We ran r2SCAN+rVV10 on Ba2Eu2BiAsO (I4mm, No. 107) and found that its plasma frequency is 0.57 eV, its rms Fermi velocity is 2.15 ×10⁵ m/s, its resistivity times mean free path is 431 ×10⁻¹⁶ Ω m², its lowest plasma frequency is 0.41 eV, its highest plasma frequency is 0.63 eV and its resistivity times mean free path along best axis is 403 ×10⁻¹⁶ Ω m².
When NiRuIrPt (P4mm, No. 99) is calculated with DFT-r2SCAN, the resistivity times mean free path along worst axis is 10.3 ×10⁻¹⁶ Ω m² and the spin polarisation of current is -4 %.
When Ac3Al4Sn2 (C2/m, No. 12) is calculated with DFT-r2SCAN, the mean Bader charge (Ac) is 1.50 e, the mean Bader charge (Al) is -0.10 e and the mean Bader charge (Sn) is -2.05 e.
We ran DFT-r2SCAN on CuAgAu6 (P4/mmm, No. 123) and found that its electrons per atom (filled shells, Cu 3d) is 9.8, its band centre from the Fermi level (filled shells, Cu 3d) is -2.28 eV, its electrons per atom (filled shells, Ag 4d) is 9.9, its band centre from the Fermi level (filled shells, Ag 4d) is -4.58 eV, its electrons per atom (filled shells, Au 5d) is 9.8 and its band centre from the Fermi level (filled shells, Au 5d) is -4.49 eV.